DFT results

When the (010) facet of SiGeO₄ in No. 65 (slab thickness = 15.5 Å) is calculated with LAK (remark: doubtful: it includes the strain energy of another functional's geometry), the surface energy is 1.29 J m-2. When the (112̄0) facet of ilmenite-type MgSnO₃ in No. 148 (slab thickness = 7.9 Å) is calculated with DFT (PBEsol), the surface energy is 1.60 J m-2. When the (0001) facet of Na3As-type Na₃Sb (slab thickness = 4.8 Å) is calculated with DFT (PBE), the surface energy is 0.27 J m-2. When the (112̄0) facet of Ti₂Co₃Al₃ in No. 160 (slab thickness = 4.1 Å) is calculated with r2SCAN meta-GGA (remark: doubtful: it includes the strain energy of another functional's geometry), the surface energy is 1.53 J m-2. We ran LAK on the (110) surface of In2O3 in C2/m (12.7 Å film) (remark: doubtful: it includes the strain energy of another functional's geometry) and found that its surface energy is 1.54 J m-2. We ran PET-MAD-S 1.6 (machine-learned potential) on the (001) facet of Ta₂NbSi₆ in No. 21 (slab thickness = 13.1 Å) and found that its surface energy is 2.36 J m-2. We ran LDA (VWN) on the (010) surface of Li2Au3Sn in C2/m (8.4 Å film) (remark: doubtful: it includes the strain energy of another functional's geometry) and found that its surface energy is 0.94 J m-2. We ran MACE-MPA-0 (machine-learned potential) on the (010) facet of HfZrO₄ in No. 7 (slab thickness = 5.1 Å) and found that its surface energy is 1.30 J m-2. When the (001) facet of orthorhombic LaScO₃ in No. 62 (slab thickness = 11.3 Å) is calculated with MACE-MPA-0+D3(BJ) (machine-learned potential), the surface energy is 1.48 J m-2. When the (010) surface of Ge2BiSbTe5 in Cm (12.1 Å film) is calculated with DFT-LDA (remark: doubtful: it includes the strain energy of another functional's geometry), the surface energy is 0.28 J m-2. When the (010) surface of SnGeTe2 in Cm (4.3 Å film) is calculated with r2SCAN meta-GGA (remark: doubtful: it includes the strain energy of another functional's geometry), the surface energy is 0.17 J m-2. We ran SevenNet-l3i5 (machine-learned potential) on the (100) facet of orthorhombic NiGe in No. 62 (slab thickness = 10.6 Å) and found that its surface energy is 1.33 J m-2. When NaCl (Fm-3m) is measured, the surface energy is 0.3 J/m² (in air, splitting). When the (110) surface of rock-salt NaCl in Fm-3m (8.0 Å film) is calculated with r2SCAN meta-GGA (remark: doubtful: it includes the strain energy of another functional's geometry), the surface energy is 0.38 J m-2. When the (101̄0) facet of Na₃LiI₄ in No. 166 (slab thickness = 6.5 Å) is calculated with r2SCAN meta-GGA (remark: doubtful: it includes the strain energy of another functional's geometry), the surface energy is 0.26 J m-2. When the (112̄0) facet of Pt₂NiCuAl₅ in No. 156 (slab thickness = 6.1 Å) is calculated with MACE-MPA-0 (machine-learned potential), the surface energy is 1.06 J m-2. When the (110) facet of CuP₂ in No. 14 (slab thickness = 10.6 Å) is calculated with DFT (PBEsol), the surface energy is 0.84 J m-2.